DFT results

| compound | functional | d(Ti-N) for the reacting bond of reactant 1 [Å] | Mayer bond order in reactant 1 of the Ti–N bond involved in the reaction | net charge on the Ti atom in reactant 1 by Hirshfeld partitioning [e] | r(Si-I) for the reacting bond of reactant 2 [Å] | MBO(Si–I) for the reacting bond in the second reactant | Hirshfeld charge on Si in the second reactant [e] |
|---|---|---|---|---|---|---|---|
| the gas-phase ligand exchange Ti(N(CH3)2)4 + SiH2I2 → Ti(N(CH3)2)3I + SiH2IN(CH3)2 | ωB97X-D3(BJ) | 1.90 | 0.96 | 0.51 | 2.41 | 1.18 | 0.24 |